Computed values

formula  symmetry  case  functional  remark  result
cleavage by HF in water of the Si–N bond of a corner Si(NH2)-NH unit in the silicon nitride cage cluster Si4(NH)6 with its remaining corners capped by H  -  3 further explicit waters, etchant at 1 mol/L, direct path with no adduct  r²SCAN-D4/SMD//B3LYP-D4  this method missed its lab check  ΔG_RC relative to isolated reactants (T = 25 °C) -1.5 kJ mol⁻¹; free energy of activation (ΔG‡) measured from the separate reactants for replacing the Si-N bond with Si-F at 25 °C 7.7 kJ mol⁻¹; Gibbs free energy of the product complex relative to the separated reactants at 25 °C -113.4 kJ mol⁻¹
ordered Ga0.125Al0.875N  Cm, #8  aluminum-site molybdenum (Mo_Al), an ordered alloy, on the 4b site with 4 N neighbours at a mean 1.89 Å  r2SCAN  the spin is unsure  unpaired electron count at charge +3 0.0; unpaired electron count at charge +2 1; unpaired electron count at charge +1 2; unpaired electron count at charge -2 5; μ_Mo in the PAW sphere at defect charge state q = +2 0.80 μB; μ_Mo in the PAW sphere at defect charge state q = +1 1.60 μB
perovskite-phase LaAlO3  -  (110) film at 0% biaxial strain, space group C2/c, pseudocubic axes a ≤ b, single domain at 0 K and fixed strain  LDA  not checked against measurements; its symmetry isn't settled  large-signal out-of-plane permittivity over ±1 MV/cm 26.7; change in out-of-plane polarization from 0 to 1 MV/cm 2.27 μC/cm²; ESD (1 MV/cm, field normal to film) 1.14 J/cm³
InP(100)-(2×2), ending in P dimers with one H each  -  -  PBEsol ΔSCF on r²SCAN+rVV10 geometries  its lab check passed, but had no case like this; its calibration, in a metal, may not carry over  vacuum-referenced In 3d5/2 XPS binding energy of the interior component at a depth of roughly 6 Å (calibrated to a single measured peak) 448.87 eV
wurtzite GaN  -  gallium-site silver (Ag_Ga), net spin 3 μB at charge +1 and 2 μB at charge 0  r2SCAN  from an extrapolated curve; such barriers missed their lab check, and real ones can be far lower  height of the crossing point above the initial-state minimum in the configuration coordinate diagram, electron capture at q = +1 2.23 eV
gas-phase EI fragmentation pathway TaCl(NH2) + e⁻ → Ta(NH2) + Cl⁺ + 2e⁻  -  -  r²SCAN-D4//ωB97X-D3(BJ)  not checked against measurements; a ground state's spin is unsure  E_th (thermochemical, 0 K) 18.14 eV
CHCCCH/Ru(10-15)  -  -  detailed balance with unit sticking on r²SCAN+rVV10//rev-vdW-DF2  the same calculation in rev-vdW-DF2 missed its lab check on binding energies  lg(k_des/s⁻¹) at T = 200 °C -39.3; lg(k_des/s⁻¹) at T = 300 °C -29.3; lg(k_des/s⁻¹) at T = 400 °C -22.2
*BHN(C(CH3)(NCH3))(CH3) → *BN(C(CH3)(NCH3))(CH3) + *H over Cu(111)  -  -  rev-vdW-DF2  -  breaking B-H bond distance at the TS 1.79 Å; modulus of the imaginary harmonic frequency of the transition structure on a rigid slab 504 cm⁻¹; net atomic Bader charges summed over the adsorbate in the transition state -0.21 e; ZPE correction to E_a,fwd -0.13 eV